Relaxed structures from a DFT study of Cu on Ga's site next to interstitial H in GaAs (F-43m)

They can include metastable forms and reference structures, such as a clean host or a free molecule. Learned potentials proposed many of the starting structures, and made any amorphous part.

A periodic cell (As108CuGa107H, charge -1), relaxed in HSE06:
217
Lattice="0 0 -17.0037 17.0042 0 0 0 -17.0043 0" pbc="T T T"
Ga 8.497 -14.175 -16.999
Ga 2.829 -8.506 -16.998
Ga 14.188 -8.505 -16.986
Ga 11.337 -5.668 -16.995
Ga 8.499 -2.815 -16.985
As 1.416 -15.587 -15.586
As 7.082 -15.59 -15.582
As 12.754 -15.586 -15.588
As 4.249 -12.754 -15.584
As 9.918 -12.755 -15.587
As 15.586 -12.754 -15.588
As 1.413 -9.921 -15.582
As 7.085 -9.919 -15.59
As 12.752 -9.921 -15.587
As 4.249 -7.086 -15.586
As 9.918 -7.086 -15.584
As 15.596 -7.082 -15.578
As 1.418 -4.25 -15.587
As 7.083 -4.251 -15.586
As 12.756 -4.249 -15.584
As 4.25 -1.417 -15.587
As 9.922 -1.407 -15.578
As 15.588 -1.416 -15.587
Ga 8.5 -17.001 -14.167
Ga 0.001 -14.169 -14.169
Ga 5.668 -14.168 -14.167
Ga 11.336 -14.17 -14.171
Ga 2.837 -11.336 -14.167
Ga 8.502 -11.335 -14.168
Ga 14.17 -11.337 -14.17
Ga 0.003 -8.504 -14.167
Ga 5.67 -8.502 -14.168
Ga 11.335 -8.505 -14.166
Ga 2.835 -5.668 -14.169
Ga 8.499 -5.669 -14.165
Ga 14.17 -5.669 -14.166
Ga 0.001 -2.835 -14.169
Ga 5.667 -2.834 -14.169
Ga 11.335 -2.835 -14.166
Ga 2.835 0.001 -14.169
Ga 14.17 0 -14.17
As 4.25 -15.586 -12.751
As 9.92 -15.59 -12.757
As 15.588 -15.587 -12.754
As 1.418 -12.754 -12.752
As 7.083 -12.751 -12.751
As 12.755 -12.755 -12.756
As 4.253 -9.921 -12.75
As 15.592 -9.921 -12.757
As 1.414 -7.084 -12.756
As 12.753 -7.085 -12.751
As 9.919 -4.251 -12.751
As 15.587 -4.25 -12.752
As 4.25 -4.25 -12.754
As 1.417 -1.416 -12.753
As 7.083 -1.412 -12.756
As 12.754 -1.418 -12.753
As 9.918 -9.919 -12.749
As 7.085 -7.087 -12.749
Ga 5.668 -17.002 -11.333
Ga 2.839 -14.166 -11.331
Ga 8.504 -14.176 -11.342
Ga 14.171 -14.17 -11.336
Ga 0.003 -11.336 -11.333
Ga 5.679 -11.325 -11.322
Ga 11.339 -11.34 -11.334
Ga 2.829 -8.5 -11.341
Ga 8.498 -8.507 -11.321
Ga 14.176 -8.506 -11.341
Ga 0 -5.668 -11.335
Ga 5.665 -5.667 -11.332
Ga 11.326 -5.678 -11.327
Ga 2.835 -2.834 -11.335
Ga 8.497 -2.83 -11.341
Ga 14.168 -2.836 -11.333
Ga 0.001 0.001 -11.335
Ga 11.336 0 -11.336
As 1.419 -15.586 -9.92
As 7.083 -15.584 -9.918
As 12.755 -15.589 -9.922
As 9.919 -12.768 -9.935
As 15.59 -12.754 -9.921
As 4.254 -12.75 -9.916
As 1.42 -9.921 -9.917
As 7.087 -9.918 -9.899
As 12.765 -9.919 -9.932
As 4.237 -7.086 -9.933
As 9.916 -7.089 -9.909
As 15.588 -7.086 -9.921
As 12.75 -4.253 -9.919
As 1.416 -4.25 -9.92
As 7.086 -4.24 -9.929
As 4.25 -1.415 -9.92
As 9.918 -1.415 -9.921
As 15.587 -1.417 -9.92
Ga 2.837 -17.002 -8.502
Ga 8.502 -17.002 -8.501
Ga 0.003 -14.168 -8.502
Ga 5.679 -14.156 -8.491
Ga 11.339 -14.168 -8.506
Ga 2.848 -11.325 -8.491
Ga 8.551 -11.328 -8.493
Ga 14.168 -11.339 -8.505
Ga 0.002 -8.502 -8.501
Ga 5.679 -8.456 -8.492
Ga 11.314 -8.548 -8.501
Ga 2.838 -5.667 -8.505
Ga 8.457 -5.693 -8.498
Ga 14.167 -5.674 -8.501
Ga 0.001 -2.834 -8.503
Ga 5.666 -2.838 -8.504
Ga 11.33 -2.837 -8.502
Ga 14.171 0 -8.504
As 4.252 -15.584 -7.087
As 9.917 -15.582 -7.086
As 15.592 -15.59 -7.088
As 1.419 -12.751 -7.087
As 12.764 -12.764 -7.086
As 7.086 -12.732 -7.084
As 4.271 -9.918 -7.083
As 9.916 -9.911 -7.082
As 15.584 -9.919 -7.086
As 1.421 -7.087 -7.085
As 7.092 -7.09 -7.078
As 12.747 -7.099 -7.1
As 9.904 -4.256 -7.1
As 15.588 -4.251 -7.087
As 4.241 -4.241 -7.084
As 1.414 -1.412 -7.088
As 7.085 -1.419 -7.085
As 12.753 -1.416 -7.088
Cu 8.193 -8.814 -5.977
Ga 0.003 -17.001 -5.671
Ga 5.669 -17.002 -5.668
Ga 11.335 -16.999 -5.672
Ga 2.828 -14.176 -5.666
Ga 8.497 -14.156 -5.673
Ga 14.175 -14.175 -5.674
Ga 0.002 -11.335 -5.668
Ga 11.311 -11.333 -5.716
Ga 2.849 -8.507 -5.672
Ga 14.165 -8.5 -5.667
Ga 0.005 -5.669 -5.671
Ga 5.672 -5.693 -5.713
Ga 11.39 -5.613 -5.703
Ga 2.829 -2.83 -5.673
Ga 8.504 -2.838 -5.666
Ga 14.189 -2.815 -5.671
Ga 5.677 -11.328 -5.619
H 9.207 -7.776 -4.964
As 7.084 -15.582 -4.253
As 12.752 -15.584 -4.252
As 4.235 -12.768 -4.251
As 15.587 -12.755 -4.253
As 9.914 -12.741 -4.257
As 1.42 -9.919 -4.253
As 7.088 -9.912 -4.255
As 12.747 -9.933 -4.267
As 4.261 -7.089 -4.254
As 15.59 -7.086 -4.253
As 1.419 -4.251 -4.251
As 7.071 -4.256 -4.266
As 4.249 -1.415 -4.252
As 9.918 -1.413 -4.253
As 1.413 -15.59 -4.25
As 12.782 -4.222 -4.248
As 15.597 -1.407 -4.248
As 10.094 -6.908 -4.077
Ga 8.454 -11.333 -2.859
Ga 5.669 -8.548 -2.856
Ga 8.499 -17 -2.835
Ga 14.169 -17 -2.836
Ga -0.001 -14.17 -2.834
Ga 5.664 -14.168 -2.831
Ga 11.325 -14.16 -2.846
Ga 2.836 -11.34 -2.831
Ga 14.166 -11.335 -2.841
Ga 0.004 -8.505 -2.835
Ga 11.387 -8.538 -2.783
Ga 2.843 -5.678 -2.844
Ga 14.179 -5.668 -2.834
Ga 8.468 -5.613 -2.78
Ga 0.004 -2.835 -2.835
Ga 5.669 -2.837 -2.84
Ga 11.337 -2.824 -2.834
Ga 2.834 0 -2.834
As 4.248 -15.589 -1.415
As 9.918 -15.584 -1.418
As 15.586 -15.586 -1.417
As 1.414 -12.755 -1.415
As 7.084 -12.764 -1.406
As 12.749 -12.752 -1.421
As 4.238 -9.919 -1.405
As 9.903 -9.933 -1.424
As 15.587 -9.921 -1.418
As 1.419 -7.085 -1.418
As 7.07 -7.099 -1.423
As 12.779 -7.083 -1.391
As 4.251 -4.254 -1.42
As 9.922 -4.222 -1.389
As 15.59 -4.249 -1.415
As 1.417 -1.418 -1.416
As 7.083 -1.416 -1.418
As 12.755 -1.413 -1.415
Ga 11.335 -17 -0.002
Ga 2.834 -14.17 0.001
Ga 14.168 -14.167 -0.003
Ga 0 -11.337 0
Ga 5.665 -11.339 -0.002
Ga 11.33 -11.335 -0.004
Ga 8.504 -8.5 -0.005
Ga 0.004 -5.669 -0.001
Ga 5.669 -5.674 -0.003
Ga 2.837 -2.836 -0.002
Ga 14.171 -2.833 0
Ga 0 0 -0.001
Ga 5.666 0 0

A periodic cell (As108CuGa107H, net moment 1 μB), relaxed in HSE06:
217
Lattice="0 0 -17.0037 17.0042 0 0 0 -17.0043 0" pbc="T T T"
Ga 2.834 -14.174 -17
Ga 8.506 -14.19 -16.984
Ga 14.168 -14.173 -17.001
Ga 5.667 -11.339 -16.992
Ga 11.34 -11.337 -17.002
Ga 17.002 -11.34 -16.996
Ga 2.813 -8.5 -16.981
Ga 14.176 -8.504 -16.998
As 1.415 -15.589 -15.585
As 7.082 -15.596 -15.577
As 12.751 -15.589 -15.585
As 4.249 -12.757 -15.58
As 9.92 -12.754 -15.585
As 15.583 -12.756 -15.583
As 1.407 -9.924 -15.572
As 7.086 -9.92 -15.584
As 12.754 -9.919 -15.584
As 4.253 -7.085 -15.587
As 9.918 -7.087 -15.588
As 15.588 -7.084 -15.584
As 1.416 -4.251 -15.589
As 7.087 -4.253 -15.588
As 12.75 -4.252 -15.59
As 4.25 -1.419 -15.588
As 9.919 -1.422 -15.591
As 15.585 -1.418 -15.587
Ga -0.001 -14.171 -14.167
Ga 5.668 -14.171 -14.163
Ga 11.335 -14.17 -14.167
Ga 2.836 -11.336 -14.162
Ga 8.506 -11.335 -14.166
Ga 14.168 -11.337 -14.166
Ga 5.671 -8.5 -14.166
Ga 11.337 -8.502 -14.168
Ga 16.999 -8.5 -14.166
Ga 2.835 -5.666 -14.173
Ga 8.503 -5.67 -14.168
Ga 14.167 -5.668 -14.171
Ga -0.001 -2.835 -14.171
Ga 5.668 -2.834 -14.172
Ga 11.335 -2.838 -14.17
Ga 2.833 -0.001 -14.169
Ga 8.501 -0.003 -14.168
Ga 14.168 -0.001 -14.169
As 4.25 -15.586 -12.751
As 15.585 -15.587 -12.752
As 1.417 -12.754 -12.75
As 15.587 -9.92 -12.754
As 1.414 -7.082 -12.76
As 12.751 -7.082 -12.752
As 9.92 -4.251 -12.752
As 4.249 -4.248 -12.758
As 15.584 -4.249 -12.756
As 1.415 -1.416 -12.754
As 7.083 -1.412 -12.758
As 12.751 -1.417 -12.754
As 9.919 -15.584 -12.748
As 12.751 -12.753 -12.75
As 7.087 -12.749 -12.747
As 4.254 -9.917 -12.748
As 9.919 -9.915 -12.75
As 7.086 -7.083 -12.749
Ga 5.668 -17.002 -11.336
Ga 2.834 -14.168 -11.333
Ga 8.501 -14.161 -11.325
Ga 14.168 -14.17 -11.334
Ga -0.001 -11.336 -11.335
Ga 5.674 -11.328 -11.325
Ga 11.335 -11.332 -11.331
Ga 2.827 -8.498 -11.344
Ga 8.51 -8.493 -11.326
Ga 14.177 -8.497 -11.341
Ga 0.001 -5.664 -11.341
Ga 5.665 -5.662 -11.337
Ga 11.331 -5.672 -11.328
Ga 2.835 -2.832 -11.338
Ga 8.502 -2.823 -11.347
Ga 14.168 -2.834 -11.336
Ga -0.001 0.001 -11.336
Ga 11.335 0 -11.333
As 1.417 -15.585 -9.919
As 7.087 -15.586 -9.917
As 12.751 -15.585 -9.919
As 15.588 -12.754 -9.92
As 4.254 -12.749 -9.916
As 9.918 -12.735 -9.902
As 1.416 -9.917 -9.922
As 7.089 -9.903 -9.905
As 12.769 -9.918 -9.931
As 4.235 -7.079 -9.933
As 9.919 -7.078 -9.904
As 15.592 -7.081 -9.924
As 12.754 -4.25 -9.92
As 1.413 -4.245 -9.925
As 7.081 -4.227 -9.943
As 4.249 -1.412 -9.922
As 9.92 -1.417 -9.919
As 15.585 -1.414 -9.921
Ga 2.836 -17.001 -8.504
Ga -0.001 -14.17 -8.503
Ga 5.672 -14.167 -8.501
Ga 11.335 -14.165 -8.497
Ga 2.832 -11.332 -8.503
Ga 8.515 -11.286 -8.466
Ga 14.171 -11.336 -8.502
Ga 0 -8.501 -8.503
Ga 5.666 -8.465 -8.507
Ga 11.348 -8.515 -8.502
Ga 2.829 -5.662 -8.508
Ga 8.457 -5.658 -8.511
Ga 14.176 -5.665 -8.505
Ga 0.001 -2.829 -8.506
Ga 5.665 -2.832 -8.508
Ga 11.331 -2.842 -8.498
Ga 8.504 -0.002 -8.5
Ga 14.167 0.001 -8.502
As 4.253 -15.586 -7.085
As 9.918 -15.586 -7.083
As 15.589 -15.59 -7.087
As 1.417 -12.754 -7.086
As 12.767 -12.764 -7.084
As 7.095 -12.747 -7.085
As 4.25 -9.906 -7.093
As 9.968 -9.896 -7.052
As 15.59 -9.919 -7.087
As 1.417 -7.083 -7.087
As 7.07 -7.061 -7.103
As 12.764 -7.078 -7.093
As 9.919 -4.264 -7.093
As 4.233 -4.235 -7.091
As 15.592 -4.247 -7.089
As 1.413 -1.409 -7.089
As 7.086 -1.42 -7.087
As 12.752 -1.417 -7.088
Cu 8.774 -8.166 -6.012
Ga 2.813 -14.193 -5.67
Ga 8.503 -14.17 -5.662
Ga 14.178 -14.177 -5.666
Ga 5.6 -11.395 -5.696
Ga 11.358 -11.329 -5.677
Ga 17.002 -11.339 -5.669
Ga 2.828 -8.505 -5.665
Ga 14.172 -8.498 -5.672
Ga 0 -5.667 -5.669
Ga 5.663 -5.66 -5.705
Ga 11.347 -5.669 -5.658
Ga 2.826 -2.825 -5.672
Ga 8.51 -2.844 -5.678
Ga 14.176 -2.829 -5.674
Ga 5.67 -0.004 -5.67
Ga 11.337 -0.002 -5.668
Ga 16.999 -0.005 -5.67
H 7.776 -9.22 -4.947
As 7.085 -15.591 -4.251
As 12.755 -15.59 -4.251
As 9.933 -12.753 -4.257
As 4.249 -7.076 -4.263
As 9.963 -7.117 -4.278
As 15.59 -7.084 -4.251
As 7.087 -4.262 -4.267
As 1.416 -4.248 -4.252
As 12.767 -4.24 -4.253
As 4.253 -1.421 -4.253
As 9.918 -1.42 -4.255
As 1.407 -15.602 -4.246
As 4.216 -12.786 -4.241
As 15.592 -12.759 -4.249
As 1.411 -9.921 -4.249
As 12.773 -9.924 -4.247
As 15.587 -1.417 -4.25
As 6.904 -10.102 -4.067
Ga 8.513 -5.703 -2.886
Ga 5.666 -14.182 -2.831
Ga 11.34 -14.173 -2.833
Ga 17.002 -14.178 -2.831
Ga 8.537 -11.397 -2.773
Ga 2.817 -11.342 -2.828
Ga 14.181 -11.34 -2.83
Ga 5.599 -8.474 -2.775
Ga 11.355 -8.494 -2.846
Ga 17.002 -8.502 -2.831
Ga 2.832 -5.667 -2.837
Ga 14.171 -5.668 -2.835
Ga -0.001 -2.835 -2.834
Ga 5.674 -2.844 -2.842
Ga 11.335 -2.839 -2.839
Ga 2.836 -0.008 -2.834
Ga 8.506 -0.004 -2.835
Ga 14.168 -0.004 -2.834
As 4.249 -15.594 -1.413
As 9.92 -15.59 -1.416
As 15.583 -15.592 -1.414
As 1.41 -12.761 -1.409
As 7.08 -12.784 -1.386
As 12.756 -12.754 -1.416
As 4.216 -9.929 -1.384
As 9.933 -9.913 -1.418
As 15.592 -9.921 -1.411
As 1.416 -7.084 -1.416
As 7.094 -7.085 -1.423
As 12.765 -7.087 -1.409
As 4.253 -4.253 -1.421
As 9.917 -4.269 -1.435
As 15.587 -4.25 -1.416
As 1.416 -1.42 -1.416
As 7.087 -1.422 -1.421
As 12.75 -1.421 -1.417
Ga 8.503 -8.508 -0.001
Ga 5.672 -5.669 -0.003
Ga 11.335 -5.673 -0.006
Ga 17.002 -5.668 0
Ga 2.834 -2.837 -0.002
Ga 8.501 -2.845 -0.01
Ga 14.168 -2.836 -0.001
Ga -0.001 -0.003 0.001
Ga 5.668 -0.007 0.001
Ga 11.335 -0.003 0

A periodic cell (As108CuGa107H, charge -1), relaxed in HSE06:
217
Lattice="0 0 -17.0037 17.0042 0 0 0 -17.0043 0" pbc="T T T"
Ga 8.505 -14.188 -16.987
Ga 5.668 -11.337 -16.996
Ga 2.816 -8.499 -16.985
Ga 14.176 -8.497 -16.999
Ga 8.507 -2.829 -16.998
As 1.417 -15.588 -15.587
As 7.082 -15.596 -15.578
As 12.754 -15.586 -15.588
As 4.249 -12.756 -15.584
As 9.921 -12.752 -15.587
As 15.586 -12.754 -15.588
As 1.407 -9.922 -15.578
As 7.086 -9.918 -15.584
As 12.755 -9.918 -15.587
As 4.252 -7.083 -15.586
As 9.919 -7.085 -15.59
As 15.591 -7.082 -15.582
As 1.418 -4.25 -15.587
As 7.087 -4.249 -15.586
As 12.755 -4.249 -15.585
As 4.251 -1.418 -15.587
As 9.922 -1.413 -15.582
As 15.588 -1.416 -15.587
Ga 0 -14.17 -14.17
Ga 5.67 -14.17 -14.166
Ga 11.338 -14.17 -14.171
Ga 2.836 -11.335 -14.166
Ga 8.506 -11.335 -14.166
Ga 14.17 -11.336 -14.171
Ga 5.67 -8.499 -14.166
Ga 11.336 -8.502 -14.169
Ga 17.002 -8.5 -14.167
Ga 2.835 -5.667 -14.169
Ga 8.503 -5.67 -14.168
Ga 14.168 -5.668 -14.167
Ga 0 -2.835 -14.169
Ga 5.669 -2.835 -14.17
Ga 11.337 -2.837 -14.167
Ga 2.835 -0.001 -14.17
Ga 8.504 -0.003 -14.167
Ga 14.17 -0.001 -14.169
As 4.251 -15.587 -12.752
As 9.922 -15.592 -12.757
As 15.588 -15.588 -12.754
As 1.418 -12.754 -12.753
As 7.086 -12.753 -12.752
As 12.756 -12.755 -12.756
As 4.252 -9.919 -12.751
As 15.591 -9.92 -12.757
As 1.413 -7.083 -12.756
As 12.752 -7.083 -12.751
As 9.921 -4.253 -12.751
As 15.587 -4.25 -12.752
As 4.25 -4.25 -12.754
As 1.417 -1.417 -12.753
As 7.084 -1.414 -12.756
As 12.754 -1.418 -12.752
As 9.92 -9.918 -12.75
As 7.087 -7.085 -12.749
Ga 2.837 -14.169 -11.334
Ga 8.507 -14.176 -11.342
Ga 14.171 -14.171 -11.336
Ga 0.001 -11.336 -11.336
Ga 5.679 -11.326 -11.327
Ga 11.341 -11.339 -11.335
Ga 2.83 -8.497 -11.341
Ga 8.508 -8.498 -11.321
Ga 14.177 -8.504 -11.342
Ga 5.667 -5.665 -11.332
Ga 11.326 -5.679 -11.322
Ga 17.002 -5.668 -11.333
Ga 2.835 -2.835 -11.335
Ga 8.501 -2.829 -11.341
Ga 14.167 -2.839 -11.332
Ga 0 -0.001 -11.335
Ga 5.669 0 -11.335
Ga 11.337 -0.003 -11.334
As 1.418 -15.587 -9.92
As 7.087 -15.589 -9.921
As 12.755 -15.59 -9.921
As 4.254 -12.75 -9.92
As 9.92 -12.765 -9.932
As 15.59 -12.755 -9.922
As 1.416 -9.918 -9.922
As 7.089 -9.916 -9.91
As 12.769 -9.919 -9.935
As 4.241 -7.086 -9.929
As 9.919 -7.087 -9.899
As 15.585 -7.083 -9.918
As 1.416 -4.25 -9.92
As 12.75 -4.254 -9.916
As 7.087 -4.237 -9.933
As 4.25 -1.416 -9.921
As 9.921 -1.42 -9.918
As 15.587 -1.419 -9.92
Ga 0 -14.171 -8.504
Ga 5.674 -14.167 -8.501
Ga 11.34 -14.168 -8.506
Ga 2.838 -11.331 -8.502
Ga 8.549 -11.314 -8.501
Ga 14.169 -11.339 -8.507
Ga 11.328 -8.551 -8.494
Ga -0.001 -8.502 -8.501
Ga 5.694 -8.457 -8.499
Ga 2.838 -5.666 -8.504
Ga 8.457 -5.679 -8.492
Ga 14.156 -5.679 -8.491
Ga 5.667 -2.838 -8.505
Ga 11.326 -2.848 -8.491
Ga 17.002 -2.837 -8.502
Ga 2.835 -0.001 -8.504
Ga 8.503 -0.002 -8.501
Ga 14.168 -0.003 -8.502
As 4.252 -15.588 -7.088
As 9.919 -15.585 -7.086
As 15.591 -15.592 -7.088
As 1.416 -12.753 -7.088
As 12.765 -12.764 -7.086
As 7.099 -12.747 -7.1
As 4.256 -9.905 -7.1
As 9.912 -9.916 -7.082
As 15.583 -9.917 -7.087
As 1.419 -7.085 -7.086
As 7.09 -7.093 -7.078
As 12.732 -7.087 -7.084
As 9.919 -4.271 -7.083
As 15.585 -4.253 -7.087
As 4.241 -4.241 -7.084
As 1.413 -1.414 -7.088
As 7.087 -1.421 -7.086
As 12.752 -1.419 -7.087
Cu 8.815 -8.193 -5.977
Ga 2.815 -14.19 -5.672
Ga 8.5 -14.165 -5.667
Ga 14.176 -14.175 -5.674
Ga 5.613 -11.391 -5.703
Ga 11.334 -11.311 -5.716
Ga 17 -11.335 -5.672
Ga 2.839 -8.504 -5.667
Ga 14.156 -8.497 -5.674
Ga -0.001 -5.669 -5.668
Ga 5.694 -5.672 -5.713
Ga 2.83 -2.83 -5.673
Ga 8.508 -2.849 -5.672
Ga 14.177 -2.828 -5.666
Ga 5.67 -0.005 -5.671
Ga 11.336 -0.002 -5.669
Ga 17.002 -0.003 -5.671
Ga 11.329 -5.676 -5.619
H 7.776 -9.207 -4.965
As 7.086 -15.59 -4.253
As 12.755 -15.587 -4.253
As 15.584 -12.752 -4.252
As 9.934 -12.747 -4.268
As 1.413 -9.918 -4.253
As 12.742 -9.914 -4.257
As 4.256 -7.07 -4.266
As 9.912 -7.088 -4.255
As 15.583 -7.084 -4.253
As 7.089 -4.261 -4.255
As 1.416 -4.249 -4.253
As 12.769 -4.235 -4.251
As 4.252 -1.419 -4.252
As 9.92 -1.421 -4.253
As 15.591 -1.413 -4.25
As 1.407 -15.597 -4.248
As 4.222 -12.782 -4.249
As 6.909 -10.094 -4.077
Ga 11.334 -8.454 -2.86
Ga 8.549 -5.669 -2.857
Ga 5.668 -14.179 -2.834
Ga 11.336 -14.166 -2.841
Ga 17 -14.169 -2.836
Ga 8.539 -11.387 -2.784
Ga 2.825 -11.336 -2.834
Ga 14.161 -11.325 -2.846
Ga 5.613 -8.468 -2.781
Ga 17 -8.499 -2.835
Ga 2.838 -5.669 -2.84
Ga 14.169 -5.664 -2.832
Ga 0.001 -2.834 -2.834
Ga 5.679 -2.843 -2.844
Ga 11.341 -2.836 -2.832
Ga 2.836 -0.004 -2.835
Ga 8.506 -0.004 -2.835
Ga 14.17 0.001 -2.834
As 4.249 -15.59 -1.415
As 9.921 -15.587 -1.419
As 15.586 -15.586 -1.417
As 1.413 -12.755 -1.415
As 7.083 -12.779 -1.392
As 12.753 -12.749 -1.421
As 4.222 -9.922 -1.389
As 9.934 -9.903 -1.424
As 15.584 -9.918 -1.419
As 1.416 -7.083 -1.418
As 7.099 -7.07 -1.424
As 12.765 -7.084 -1.406
As 4.254 -4.251 -1.42
As 9.92 -4.238 -1.405
As 15.59 -4.248 -1.416
As 1.418 -1.417 -1.417
As 7.086 -1.419 -1.418
As 12.756 -1.414 -1.416
Ga 2.834 -14.171 0
Ga 14.168 -14.168 -0.003
Ga 11.335 -11.33 -0.005
Ga 17 -11.335 -0.002
Ga 8.5 -8.504 -0.005
Ga 0 -5.666 0
Ga 5.675 -5.669 -0.003
Ga 11.34 -5.665 -0.003
Ga 2.837 -2.837 -0.002
Ga 14.171 -2.834 0
Ga 0 0 -0.001
Ga 5.67 -0.004 -0.001
Ga 11.338 0 0
